Formula	Space group	Case	Functional	Remark	Atomic volume [A^3/atom]
WHfN2	P-6m2	-	PBEsol	-	11
NiMo2TiSi4	Pm	uniaxial strain ε = -1% along [100]	SevenNet-0 (machine-learned potential)	doubtful: it relaxed to a cell whose proportions differ from the given one's by over 8%	14
Cs4Co3ZnF12	C2	-	PBE+U	-	17
TiSn2S3Se3	P3m1	-0.8% biaxial strain in the (0001) plane	rev-vdW-DF2	-	23